Calculated properties

## KLiTaNbO₆ (#146)
RPBE results
remark: doubtful: it includes the strain energy of another functional's geometry
formation energy referenced to the R3 phases of KLiTa₂O₆ and KLiNb₂O₆: 6.950 meV/atom